Relaxed structures from a DFT study of interstitial Co inside the layer in free-standing monolayer InSe

They can include metastable forms and reference structures, such as a clean host or a free molecule. Learned potentials proposed many of the starting structures, and made any amorphous part.

A slab (CoIn72Se72, charge +2, net moment 3 μB), relaxed in rev-vdW-DF2:
145
Lattice="24.2958 0 0 -12.1479 21.0408 0 0 0 21" pbc="T T F"
Se 4.061 2.344 7.801
Se 8.104 2.339 7.798
Se 12.144 2.339 7.797
Se 16.187 2.345 7.801
Se 0.011 2.39 7.8
Se 20.237 2.39 7.799
Se 6.078 5.849 7.797
Se 10.124 5.845 7.797
Se 14.17 5.849 7.797
Se -2.024 5.858 7.802
Se 2.032 5.866 7.792
Se 18.217 5.866 7.792
Se 8.098 9.348 7.798
Se 12.15 9.348 7.797
Se -4.047 9.357 7.801
Se 0 9.357 7.801
Se 4.048 9.354 7.797
Se 16.201 9.354 7.797
Se 6.06 12.844 7.792
Se 10.124 12.846 7.802
Se 14.188 12.844 7.793
Se -6.069 12.858 7.801
Se -2.023 12.859 7.799
Se 2.022 12.858 7.802
Se 8.06 16.331 7.8
Se 12.188 16.331 7.799
Se -8.087 16.359 7.802
Se -4.045 16.363 7.801
Se -0.002 16.363 7.802
Se 4.039 16.36 7.802
Se -10.072 19.855 7.8
Se -6.052 19.867 7.792
Se -2.024 19.869 7.797
Se 2.005 19.867 7.792
Se 6.025 19.855 7.8
Se 10.124 19.872 8.093
In 4.123 0.02 9.094
In 8.118 0.008 9.093
In 12.131 0.008 9.093
In 16.126 0.02 9.094
In 0.181 0.105 9.051
In 20.066 0.105 9.052
In 6.099 3.521 9.093
In 10.124 3.514 9.093
In 14.149 3.522 9.093
In -2.024 3.554 9.099
In 2.079 3.56 9.094
In 18.169 3.56 9.094
In -4.058 7.033 9.095
In 0.01 7.033 9.095
In 4.066 7.026 9.093
In 8.105 7.011 9.093
In 12.143 7.011 9.093
In 16.182 7.026 9.093
In -6.073 10.521 9.094
In -2.023 10.527 9.095
In 2.026 10.521 9.094
In 6.073 10.502 9.093
In 10.124 10.493 9.093
In 14.175 10.502 9.093
In -8.086 14.01 9.095
In -4.043 14.025 9.095
In -0.004 14.025 9.095
In 4.039 14.011 9.096
In 8.081 13.955 9.095
In 12.168 13.956 9.095
In 10.125 17.326 9.052
In -10.083 17.511 9.1
In -6.052 17.534 9.096
In -2.024 17.535 9.095
In 2.005 17.534 9.096
In 6.035 17.512 9.1
Co 10.126 19.872 10.551
In 4.131 0.023 11.903
In 8.118 0.009 11.903
In 12.13 0.009 11.903
In 16.117 0.023 11.904
In 0.233 0.135 11.897
In 20.015 0.135 11.898
In 6.101 3.522 11.903
In 10.124 3.514 11.902
In 14.147 3.523 11.903
In -2.024 3.551 11.897
In 2.085 3.566 11.903
In 18.163 3.566 11.904
In -4.057 7.032 11.904
In 0.01 7.032 11.904
In 4.067 7.026 11.903
In 8.105 7.011 11.902
In 12.143 7.011 11.902
In 16.182 7.026 11.903
In -6.073 10.521 11.903
In -2.024 10.527 11.903
In 2.026 10.52 11.903
In 6.073 10.5 11.903
In 10.124 10.49 11.903
In 14.176 10.5 11.903
In 8.078 13.946 11.904
In 12.17 13.947 11.904
In -8.086 14.011 11.904
In -4.043 14.025 11.903
In -0.004 14.025 11.903
In 4.04 14.011 11.905
In 10.125 17.266 11.897
In -10.085 17.512 11.898
In -6.053 17.534 11.904
In -2.024 17.535 11.904
In 2.006 17.534 11.905
In 6.037 17.513 11.898
Se 10.124 19.872 12.875
Se 4.063 2.346 13.198
Se 8.105 2.34 13.199
Se 12.143 2.34 13.199
Se 16.185 2.347 13.198
Se 0.015 2.387 13.192
Se 20.233 2.387 13.193
Se 6.079 5.849 13.199
Se 10.124 5.845 13.198
Se 14.17 5.85 13.199
Se -2.024 5.855 13.196
Se 2.033 5.869 13.207
Se 18.215 5.869 13.207
Se 8.098 9.346 13.199
Se 12.151 9.346 13.199
Se -4.047 9.356 13.197
Se 0 9.356 13.197
Se 4.048 9.353 13.2
Se 16.2 9.353 13.2
Se 6.058 12.84 13.208
Se 10.125 12.843 13.198
Se 14.19 12.84 13.207
Se -6.068 12.857 13.197
Se -2.024 12.858 13.199
Se 2.021 12.857 13.197
Se 8.065 16.329 13.192
Se 12.184 16.329 13.194
Se -8.089 16.36 13.196
Se -4.045 16.362 13.197
Se -0.002 16.363 13.197
Se 4.042 16.361 13.197
Se -10.074 19.861 13.192
Se -6.049 19.868 13.208
Se -2.024 19.87 13.2
Se 2.001 19.868 13.208
Se 6.026 19.861 13.193

A slab (CoIn72Se72, charge +1, net moment 2 μB), relaxed in rev-vdW-DF2:
145
Lattice="24.2958 0 0 -12.1479 21.0408 0 0 0 21" pbc="T T F"
Se 4.063 2.344 7.799
Se 8.104 2.34 7.798
Se 12.146 2.339 7.799
Se 16.187 2.339 7.798
Se 0.018 2.356 7.826
Se -2.025 5.838 7.803
Se 6.078 5.85 7.803
Se 10.125 5.848 7.802
Se 14.172 5.847 7.804
Se 18.22 5.849 7.799
Se 2.03 5.856 7.8
Se -4.049 9.346 7.802
Se -0.001 9.346 7.802
Se 4.052 9.355 7.802
Se 8.098 9.352 7.805
Se 12.148 9.352 7.804
Se 16.195 9.352 7.801
Se -6.076 12.855 7.798
Se -2.026 12.854 7.795
Se 2.023 12.854 7.8
Se 6.072 12.858 7.803
Se 10.12 12.852 7.798
Se 14.173 12.858 7.796
Se -8.099 16.362 7.795
Se -4.05 16.362 7.795
Se -0.002 16.361 7.796
Se 4.042 16.359 7.799
Se 8.087 16.362 7.825
Se 12.14 16.366 7.85
Se -10.088 19.868 7.8
Se -6.061 19.87 7.794
Se -2.021 19.87 7.794
Se 2.019 19.869 7.799
Se 6.047 19.859 7.803
Se 20.234 2.334 7.853
Se 10.151 19.906 7.856
In 0.106 0.04 9.072
In 4.095 0.016 9.093
In 8.112 0.004 9.088
In 12.141 0.003 9.09
In 16.163 0.013 9.096
In -2.02 3.524 9.108
In 2.068 3.538 9.099
In 6.092 3.516 9.093
In 10.125 3.512 9.092
In 14.159 3.513 9.095
In 18.18 3.531 9.102
In 0.002 7.016 9.095
In 4.059 7.023 9.096
In 8.104 7.015 9.096
In 12.146 7.014 9.096
In 16.192 7.019 9.095
In 20.243 7.015 9.095
In -6.074 10.518 9.09
In -2.026 10.52 9.09
In 2.023 10.517 9.093
In 6.075 10.517 9.096
In 10.123 10.511 9.097
In 14.173 10.517 9.093
In -8.096 14.02 9.09
In -4.048 14.023 9.086
In -0.004 14.023 9.088
In 4.042 14.018 9.094
In 8.097 13.995 9.1
In 12.147 13.988 9.099
In -10.097 17.529 9.1
In -6.067 17.531 9.086
In -2.026 17.533 9.085
In 2.013 17.53 9.091
In 6.044 17.521 9.103
In 10.102 17.511 9.07
In 8.026 21.038 9.067
Co 10.119 19.909 10.505
In 0.105 0.04 11.939
In 4.096 0.016 11.9
In 8.113 0.004 11.896
In 12.14 0.003 11.898
In 16.161 0.014 11.904
In -2.02 3.523 11.902
In 2.068 3.538 11.904
In 6.093 3.516 11.901
In 10.125 3.512 11.9
In 14.159 3.513 11.903
In 18.179 3.532 11.904
In 0.002 7.016 11.904
In 4.06 7.023 11.904
In 8.104 7.015 11.903
In 12.146 7.014 11.903
In 16.191 7.019 11.903
In 20.243 7.015 11.903
In -6.074 10.518 11.898
In -2.026 10.52 11.897
In 2.023 10.517 11.9
In 6.075 10.516 11.905
In 10.123 10.511 11.906
In 14.173 10.517 11.902
In -8.095 14.02 11.897
In -4.048 14.023 11.893
In -0.005 14.023 11.895
In 4.041 14.018 11.902
In 8.097 13.994 11.905
In 12.147 13.987 11.902
In -10.096 17.528 11.896
In -6.066 17.531 11.895
In -2.026 17.533 11.893
In 2.013 17.529 11.898
In 6.043 17.519 11.901
In 10.103 17.513 11.941
In 8.028 21.037 11.946
Se 4.066 2.343 13.198
Se 8.105 2.337 13.192
Se 12.144 2.336 13.193
Se 16.184 2.339 13.203
Se 20.233 2.336 13.158
Se 0.02 2.357 13.182
Se -2.025 5.842 13.199
Se 6.078 5.848 13.195
Se 10.125 5.845 13.195
Se 14.171 5.847 13.194
Se 2.031 5.857 13.201
Se 18.219 5.852 13.202
Se -4.049 9.35 13.189
Se -0.003 9.35 13.191
Se 4.049 9.356 13.196
Se 8.098 9.351 13.197
Se 12.15 9.352 13.195
Se 16.198 9.354 13.193
Se -6.073 12.857 13.186
Se -2.027 12.856 13.188
Se 2.019 12.855 13.19
Se 6.069 12.858 13.198
Se 10.122 12.851 13.206
Se 14.177 12.858 13.198
Se -8.093 16.361 13.193
Se -4.049 16.361 13.184
Se -0.006 16.361 13.187
Se 4.037 16.358 13.198
Se 8.086 16.361 13.181
Se 12.144 16.365 13.153
Se -10.083 19.866 13.198
Se -6.057 19.867 13.191
Se -2.022 19.867 13.189
Se 2.014 19.867 13.193
Se 6.043 19.858 13.201
Se 10.152 19.906 13.161

A slab (CoIn72Se72, net moment 1 μB), relaxed in rev-vdW-DF2:
145
Lattice="24.2958 0 0 -12.1479 21.0408 0 0 0 21" pbc="T T F"
Se 10.121 19.872 7.534
Se 0.005 2.317 7.835
Se 4.056 2.342 7.795
Se 8.099 2.338 7.807
Se 12.147 2.337 7.808
Se 16.19 2.341 7.795
Se 20.242 2.317 7.835
Se -2.025 5.835 7.8
Se 2.022 5.839 7.806
Se 6.073 5.846 7.808
Se 10.123 5.845 7.807
Se 14.172 5.845 7.808
Se 18.224 5.838 7.807
Se -4.05 9.347 7.807
Se 0 9.348 7.807
Se 4.049 9.351 7.807
Se 8.097 9.351 7.808
Se 12.148 9.351 7.807
Se 16.196 9.351 7.806
Se 10.123 12.85 7.794
Se -6.078 12.86 7.807
Se -2.025 12.858 7.804
Se 2.028 12.86 7.807
Se 6.078 12.863 7.806
Se 14.168 12.864 7.807
Se -8.108 16.371 7.8
Se -4.053 16.367 7.807
Se 0.003 16.367 7.807
Se 4.058 16.371 7.801
Se 8.12 16.371 7.836
Se 12.127 16.372 7.835
Se -10.141 19.887 7.834
Se -6.081 19.873 7.807
Se -2.025 19.872 7.807
Se 2.031 19.873 7.807
Se 6.091 19.887 7.835
In 10.124 17.653 9.045
In 8.201 20.983 9.045
In 12.044 20.983 9.045
In 4.049 0.014 9.097
In 8.096 -0.001 9.095
In 12.15 -0.002 9.095
In 16.197 0.014 9.098
In 2.037 3.501 9.098
In 6.076 3.508 9.096
In 10.123 3.507 9.097
In 14.171 3.507 9.096
In 18.209 3.5 9.098
In 22.271 3.499 9.102
In -4.045 7.006 9.095
In -0.005 7.007 9.094
In 4.046 7.012 9.095
In 8.098 7.014 9.097
In 12.148 7.013 9.097
In 16.2 7.012 9.095
In -6.074 10.521 9.094
In -2.025 10.52 9.094
In 2.024 10.521 9.094
In 6.073 10.524 9.095
In 10.123 10.519 9.095
In 14.172 10.523 9.095
In -8.102 14.035 9.094
In -4.05 14.028 9.093
In 0 14.028 9.094
In 4.053 14.035 9.094
In 8.11 14.019 9.098
In 12.135 14.02 9.097
In -6.082 17.533 9.094
In -2.025 17.533 9.094
In 2.033 17.533 9.095
In 6.082 17.539 9.101
In 14.165 17.539 9.101
Co 10.124 19.872 10.499
In 4.049 0.014 11.9
In 8.096 -0.001 11.902
In 12.15 -0.001 11.903
In 16.196 0.014 11.9
In 2.038 3.501 11.899
In 6.075 3.508 11.903
In 10.123 3.507 11.903
In 14.171 3.507 11.904
In 18.209 3.5 11.9
In 22.271 3.499 11.897
In -4.045 7.006 11.902
In -0.005 7.007 11.902
In 4.046 7.012 11.902
In 8.098 7.014 11.903
In 12.148 7.014 11.903
In 16.2 7.012 11.903
In -6.074 10.521 11.9
In -2.025 10.52 11.9
In 2.024 10.521 11.901
In 6.074 10.524 11.902
In 10.123 10.519 11.903
In 14.172 10.523 11.902
In -8.103 14.035 11.902
In -4.051 14.028 11.9
In 0 14.028 11.9
In 4.052 14.035 11.902
In 8.109 14.019 11.9
In 12.135 14.02 11.899
In -6.083 17.533 11.902
In -2.025 17.533 11.901
In 2.033 17.533 11.902
In 6.081 17.538 11.896
In 14.166 17.538 11.896
In 10.123 17.654 11.952
In 8.201 20.98 11.952
In 12.044 20.98 11.953
Se 0.006 2.316 13.161
Se 4.056 2.341 13.203
Se 8.099 2.337 13.192
Se 12.147 2.337 13.192
Se 16.191 2.341 13.204
Se 20.242 2.315 13.161
Se -2.025 5.835 13.198
Se 2.022 5.839 13.191
Se 6.073 5.846 13.192
Se 10.123 5.845 13.193
Se 14.173 5.846 13.192
Se 18.224 5.839 13.191
Se -4.05 9.348 13.188
Se -0.001 9.348 13.188
Se 4.049 9.352 13.19
Se 8.097 9.352 13.192
Se 12.148 9.352 13.192
Se 16.197 9.352 13.19
Se -6.077 12.86 13.188
Se -2.025 12.858 13.189
Se 2.027 12.86 13.188
Se 6.077 12.863 13.191
Se 10.123 12.851 13.203
Se 14.168 12.864 13.189
Se -8.107 16.37 13.197
Se -4.053 16.367 13.188
Se 0.003 16.367 13.188
Se 4.057 16.369 13.197
Se 8.12 16.371 13.162
Se 12.127 16.372 13.161
Se -10.14 19.887 13.162
Se -6.081 19.873 13.189
Se -2.025 19.872 13.19
Se 2.03 19.873 13.19
Se 6.089 19.886 13.163
Se 10.121 19.872 13.466

A slab (CoIn72Se72, charge -1), relaxed in rev-vdW-DF2:
145
Lattice="24.2958 0 0 -12.1479 21.0408 0 0 0 21" pbc="T T F"
Se 10.122 19.872 7.267
Se 4.061 2.344 7.543
Se 16.186 2.344 7.543
Se -2.025 5.831 7.547
Se 10.124 12.846 7.542
Se -8.111 16.373 7.548
Se 4.061 16.372 7.549
Se 0.021 2.341 7.554
Se 8.101 2.338 7.567
Se 12.146 2.338 7.567
Se 20.228 2.339 7.555
Se 2.028 5.845 7.558
Se 6.075 5.847 7.567
Se 10.123 5.845 7.569
Se 14.172 5.847 7.566
Se 18.219 5.846 7.557
Se -4.049 9.349 7.561
Se 0 9.349 7.562
Se 12.149 9.35 7.566
Se 4.05 9.351 7.564
Se 8.097 9.35 7.567
Se 16.196 9.351 7.564
Se -6.076 12.86 7.561
Se -2.024 12.859 7.563
Se 2.027 12.86 7.563
Se 6.075 12.856 7.558
Se 14.172 12.856 7.557
Se 8.108 16.348 7.556
Se 12.141 16.347 7.553
Se -4.052 16.367 7.562
Se 0.003 16.367 7.563
Se -10.112 19.889 7.555
Se -6.072 19.874 7.559
Se -2.024 19.873 7.565
Se 2.023 19.874 7.558
Se 6.062 19.887 7.555
In 4.047 0.01 8.848
In 16.2 0.01 8.848
In 2.033 3.499 8.847
In 18.215 3.5 8.846
In 22.271 3.476 8.85
In -4.04 7 8.842
In -0.01 6.999 8.843
In -6.073 10.521 8.849
In -2.025 10.518 8.849
In 2.024 10.521 8.85
In -8.106 14.043 8.843
In -4.052 14.029 8.849
In 4.057 14.042 8.844
In 8.109 14.024 8.847
In 12.138 14.025 8.846
In -6.091 17.533 8.844
In -2.025 17.533 8.85
In 2.042 17.534 8.844
In 10.126 17.625 8.771
In 8.177 20.994 8.773
In 12.068 20.997 8.772
In 6.069 3.504 8.851
In 10.124 3.505 8.857
In 14.178 3.504 8.851
In 4.043 7.012 8.854
In 8.097 7.015 8.856
In 12.15 7.015 8.856
In 16.203 7.012 8.853
In 6.072 10.527 8.854
In 10.124 10.527 8.851
In 14.174 10.527 8.853
In 0.002 14.029 8.85
In 6.102 17.549 8.851
In 14.145 17.551 8.85
In -4.053 21.036 8.854
In 0.005 21.036 8.854
Co 10.123 19.871 9.932
In 3.989 -0.001 11.649
In 16.259 -0.002 11.649
In 1.994 3.454 11.649
In 18.254 3.455 11.648
In 22.273 3.464 11.65
In -4.04 6.994 11.65
In -8.111 14.046 11.65
In 8.127 14.08 11.648
In 12.119 14.081 11.648
In 14.135 17.556 11.65
In 6.059 3.498 11.658
In 10.124 3.503 11.662
In 14.189 3.498 11.657
In -0.01 6.994 11.65
In 4.035 7.002 11.66
In 8.095 7.016 11.662
In 12.152 7.016 11.661
In 16.211 7.002 11.659
In -6.074 10.521 11.654
In -2.025 10.516 11.656
In 2.024 10.52 11.656
In 6.077 10.538 11.66
In 10.124 10.539 11.657
In 14.17 10.538 11.659
In -4.054 14.03 11.656
In 0.004 14.03 11.657
In 4.062 14.045 11.652
In -6.096 17.536 11.651
In -2.025 17.534 11.656
In 2.047 17.536 11.651
In 6.111 17.555 11.651
In -4.066 21.035 11.661
In 0.017 21.034 11.66
In 10.121 17.969 11.775
In 8.476 20.823 11.774
In 11.771 20.822 11.774
Se -0.015 2.257 12.89
Se 4.043 2.334 12.949
Se 8.094 2.336 12.945
Se 12.153 2.336 12.944
Se 16.205 2.334 12.948
Se 20.264 2.258 12.89
Se -2.025 5.824 12.939
Se 2.012 5.816 12.931
Se 6.07 5.842 12.944
Se 10.124 5.845 12.948
Se 14.177 5.842 12.944
Se 18.234 5.817 12.93
Se -4.051 9.342 12.937
Se 0.001 9.342 12.937
Se 4.051 9.351 12.941
Se 8.1 9.357 12.944
Se 12.147 9.357 12.944
Se 16.196 9.351 12.94
Se -6.083 12.862 12.937
Se -2.025 12.858 12.942
Se 2.033 12.862 12.938
Se 6.093 12.883 12.932
Se 10.124 12.867 12.948
Se 14.154 12.883 12.93
Se -8.117 16.376 12.938
Se -4.057 16.371 12.938
Se 0.007 16.371 12.938
Se 4.067 16.375 12.94
Se 8.16 16.418 12.89
Se 12.086 16.42 12.89
Se -10.2 19.899 12.891
Se -6.104 19.876 12.932
Se -2.024 19.874 12.941
Se 2.056 19.876 12.932
Se 6.152 19.898 12.891
Se 10.123 19.872 13.733
